Within r²SCAN with HSE06's shift, a-Al0.86Hf0.07Si0.07O1.57 (remark: a learned potential made the glass) is found to have a computed Tauc band gap of 5.92 eV and an index of refraction (n) for 633 nm light of 1.714. Within r²SCAN with HSE06's shift, a-HfLaScOxNy (Hf:La:Sc = 51:29:20, O:N = 50:50) (remark: a learned potential made the glass) is found to have a computed Tauc band gap of 3.17 eV and an index of refraction (n) for 633 nm light of 2.441. Fe0.76Y0.08B0.16 metallic glass was studied in DFT-r2SCAN (remark: a learned potential made the glass), where its density equals 6.917 g/cm³, its average coordination number equals 12.0, its average bond distance equals 2.576 angstrom and its formation energy relative to the pure elements equals 0.0479 eV per atom. melt-quenched amorphous (SiO₂)₀.₇₃₄(B₂O₃)₀.₀₉₆(MgO)₀.₁₃₆(Al₂O₃)₀.₀₃₄ was studied in DFT-r2SCAN (remark: a learned potential made the glass), where its low-frequency dielectric constant equals 4.82. amorphous Si76Al18B6 oxynitride with 46% N was studied in DFT-r2SCAN (remark: a learned potential made the glass), where its low-frequency dielectric constant equals 6.47. Within r²SCAN+rVV10, a-Ge0.17Te0.83 (remark: a learned potential made the glass) is found to have a density of 5.494 g/cm³, a Young's modulus of 19.0 GPa, an average coordination number of 2.50 and a formation energy relative to the pure elements of 0.0920 eV per atom. Within r²SCAN with HSE06's shift, a-Ge0.45As0.08Se0.28S0.19 (remark: a learned potential made the glass; this method failed a lab check: Tauc gap, between like materials) is found to have a computed Tauc band gap of 1.02 eV. Within r²SCAN with HSE06's shift, a-Ge0.08Sb0.38Te0.54 (remark: a learned potential made the glass; this method failed a lab check: Tauc gap, between like materials) is found to have a computed Tauc band gap of 0.483 eV. Within r²SCAN with HSE06's shift, a-Si–N–H (45 at.% Si, 15 at.% N and 40 at.% H, 2.065 g/cc) (remark: a learned potential made the glass; this method failed a lab check: refractive index) is found to have an index of refraction (n) for 633 nm light of 2.737. Within r²SCAN+rVV10, a-Hf0.53Ta0.25Al0.22O2.015 (remark: a learned potential made the glass) is found to have a density of 7.921 g/cm³, a Young's modulus of 128 GPa, an average number of nearest neighbors per cation of 5.79, an average bond distance of 2.018 angstrom and a formation energy relative to the pure elements of -3.42 eV per atom. Within r²SCAN with HSE06's shift, a-In0.4Ga0.23W0.19Zn0.18O1.695 (remark: a learned potential made the glass) is found to have a computed Tauc band gap of 3.43 eV and an index of refraction (n) for 633 nm light of 2.037. Within r²SCAN+rVV10, amorphous C90B10 at 2.898 g/cm³ (remark: a learned potential made the glass) is found to have a Young's modulus of 574 GPa, an average coordination number of 3.62, an average bond distance of 1.530 angstrom, a formation energy relative to the pure elements of 0.561 eV per atom and a mean normal stress (positive in compression) of 5.6 GPa. amorphous Sn78Al22 oxide was studied in r²SCAN with HSE06's shift (remark: a learned potential made the glass), where its computed Tauc band gap equals 2.47 eV and its index of refraction (n) for 633 nm light equals 2.004. Within r²SCAN+rVV10, a-Y0.56Zr0.39Nb0.05O1.745 (remark: a learned potential made the glass) is found to have a density of 5.277 g/cm³, a Young's modulus of 119 GPa, an average number of nearest neighbors per cation of 6.39, an average bond distance of 2.216 angstrom and a formation energy relative to the pure elements of -3.73 eV per atom. a-Ge0.09Si0.09S0.82 was studied in DFT-HSE06 (remark: a learned potential made the glass), where its computed band gap excluding tail states equals 3.41 eV. Within a learned potential, amorphous Si43Y37Al20 oxide is found to have a density of 3.555 g/cm³, an atomic number density of 74.70 atoms/nm³ and a coordination number averaged over all cations of 5.033. a-As0.47Te0.17Se0.31S0.05 was studied in r²SCAN with HSE06's shift (remark: a learned potential made the glass), where its index of refraction (n) for 1550 nm light equals 3.207. a-In0.47Al0.4Zn0.13O1.435 was studied in r²SCAN+rVV10 (remark: a learned potential made the glass), where its density equals 5.265 g/cm³, its Young's modulus equals 108 GPa, its average number of nearest neighbors per cation equals 4.89, its average bond distance equals 2.005 angstrom and its formation energy relative to the pure elements equals -2.33 eV per atom. Within r²SCAN with HSE06's shift, a-Al0.46K0.25Si0.16Sr0.13O1.265 (remark: a learned potential made the glass) is found to have a computed Tauc band gap of 5.25 eV and an index of refraction (n) for 633 nm light of 1.586. Within r²SCAN+rVV10, a-HfAlSiOxNy (Hf:Al:Si = 65:20:15, O:N = 50:50) (remark: a learned potential made the glass) is found to have a density of 8.026 g/cm³, a Young's modulus of 159 GPa, an average number of nearest neighbors per cation of 5.33, an average bond distance of 2.040 angstrom and a formation energy relative to the pure elements of -2.49 eV per atom. a-Zn0.53In0.47O1.23 was studied in DFT-r2SCAN (remark: a learned potential made the glass), where its low-frequency dielectric constant equals 14.4. Within r²SCAN with HSE06's shift, a-Ge0.43Te0.37Se0.2 (remark: a learned potential made the glass) is found to have an index of refraction (n) for 1550 nm light of 4.008. Within DFT-r2SCAN, a-Ti0.85La0.1Hf0.05O1.95 (remark: a learned potential made the glass) is found to have a low-frequency dielectric constant of 29.9. Within r²SCAN with HSE06's shift, a-Zn0.61Sn0.39O1.39 (remark: a learned potential made the glass) is found to have an index of refraction (n) for 633 nm light of 2.073.